DFT results

| Crystal | Symmetry | Functional | Θ$_D$ (elastic) [K] |
|---|---|---|---|
| InAl4P2As3 | Imm2 | MACE-MPA-0+D3(BJ) (machine-learned potential) | 361.8 |